DFT results

r2SCAN run on CsHg2F6 in P4/mmm finished: magnetic moment = 0.0 μB/atom
PBE run on Li7Al3SiAs in R3m finished: magnetic moment = 0.0 μB/atom